DFT results

Formula  System  Method  Remark  Result
baddeleyite (O2Zr)  copper substitutional on zirconium (Cu_Zr), charge +1, spin 1, about C1 symmetry, nucleus: O with 2 Zr at 2.07 to 2.10 Å and 1 O at 2.30 Å, 2.72 Å from the atom with the most spin  DD-PBE0 on HSE06 geometries  a lower, rearranged state exists  ¹⁷O isotropic hyperfine coupling constant -20.8 MHz; ¹⁷O axial hyperfine parameter b with A∥ = a + 2b -56.1 MHz; ¹⁷O CQ -12.0 MHz; atomic spin population (Voronoi partitioning) 0.729 electrons
intermediate in the aqueous oxidation of the Si-H bond of Si(BH3⁻)(SiH3)(OH)-H (a cluster model of silicon with boron) by HO2⁻  3 further explicit waters, etchant at 1 mol/L, multistep oxidation; at this point: adduct  ωB97M-V/SMD//B3LYP-D4  continuum solvation is poor at so high a charge  WBI(Si–H_leaving) 0.88; net atomic charge of the silicon centre from intrinsic atomic orbitals 0.80 e; q_IAO(leaving H) -0.20 e
Zn(C2H5)(acac)(a) → Zn(C2H5)(a) + acac(a) on ruthenium(0001)  acac: acetylacetonate  optB88-vdW//rev-vdW-DF2  this method puts whole depositions too far uphill  ΔE_rxn (species adsorbed separately) -0.24 eV
diffusion of the Al self-interstitial along the Σ5 (310)[001] symmetric tilt grain boundary in θ-CuAl2  -  DFT (PBEsol)  not checked against measurements; may depend on the cell's width; the defect's lowest form includes an antisite, and might come apart  lowest activation energy for migration along the boundary minus that in the bulk 0.16 eV; migration barrier in the easiest direction minus the bulk's, plus the segregation energy -0.82 eV
hydroxyl-covered (0001) face of alpha-Al2O3 with 15.3 bridged OH groups/nm²  band of the bend of OH bonded to two Al (the highest in wavenumber of 3 such; 4 modes per cell) at the reacting site before the step O-H* + O-HfCl3* → (O)2HfCl2* + HCl (earlier: HfCl4 binds at O-H and loses Cl as HCl), lateral cell size 1.4 nm²  rev-vdW-DF2  such values missed their lab check in r2SCAN+rVV10  intensity-weighted ⟨ν̃_harm⟩ 930 cm-1
OH-terminated amorphous SiO2 (4.1 OH nm⁻²)  band of the skeletal bend at CH bonded to two C and Hf (mixed with the skeletal bend at Hf bonded to five C, two N and O; bend of CH bonded to two C and Hf; the higher in wavenumber of 2 such; 2 modes per cell) at the reacting site before the step O-H* + O-Hf(C5H5)(NMe2)2* → (O)2Hf(C5H5)(NMe2)* + HNMe2 (earlier: HfCp(NMe2)3 binds at O-H and loses NMe2 as HNMe2), lateral cell size 1.5 nm²  r²SCAN+rVV10  not checked against measurements; one small patch, and a learned potential made the glass  infrared band strength per cell for out-of-plane polarisation 0.2 km/mol
the gas-phase reaction B(NiPr2)3 → B(NHiPr)(NiPr2)2 + propene  -  ωB97M(2)//PBE0-D3(BJ)  not checked against measurements  enthalpy of activation at 298 K (one step) 289.7 kJ mol⁻¹
CH3CCH adsorbate on RuAl(100), Al-terminated  -  rev-vdW-DF2  this method missed its lab check on binding energies; the program warned about an electronic state  free energy of adsorption with harmonic vibrational contributions at 200 °C and 10 Pa -0.40 eV; free energy of adsorption with harmonic vibrational contributions at 300 °C and 10 Pa -0.14 eV; free energy of adsorption with harmonic vibrational contributions at 400 °C and 10 Pa 0.11 eV
clean (001) surface of germanium with 2×1 periodicity  reaction SiH2Cl2(g) → SiHCl2* + H* (dissociative adsorption; SiHCl2 goes to the P atom and H to the Ge atom) at the two atoms of one dimer (bare Ge and bare P), 2.56 nm² slab cell  HSE06-D3(BJ)//r²SCAN+rVV10  r2SCAN+rVV10 missed its lab check on barriers  Ea (relative to the adsorbed state) 0.43 eV; activation energy for the back reaction 1.49 eV; overall reaction barrier, maximum energy rise from any state to a subsequent state 0.43 eV
aqueous cleavage of the Si-H bond of Si(OSiH3)2(SiH3)-H (a cluster model of silicon's native oxide) by F⁻  microsolvated by 3 extra waters, 1 mol/L etchant, associative route  LC-ωPBE-D3(BJ)/SMD//B3LYP-D4  this method missed its lab check  maximum Gibbs energy rise from the reactants or any minimum to a later transition state at 25 °C 77.0 kJ mol⁻¹; log10 of the pseudo-first-order Eyring rate constant per bond in s⁻¹ at 25 °C and 1 mol/L etchant -0.7
reaction Rh(EtCp)(cod)(g) + 15 O2(g) → Rh(s) + 15 CO2(g) + 21/2 H2(g)  cod: 1,5-cyclooctadiene  rev-vdW-DF2  this method missed its lab check, putting depositions too far uphill  reaction energy (electronic) -58.01 eV; ΔG at 200 °C with each gas at 1 bar -64.90 eV; ΔG at 300 °C with each gas at 1 bar -66.02 eV; ΔG at 400 °C with each gas at 1 bar -67.17 eV
CH3CHCH* → CH3CCH* + H* on the Si-terminated NiSi2(111) surface  -  RPBE//rev-vdW-DF2  -  ETS − EIS, with the adsorbed reactant as initial state 1.67 eV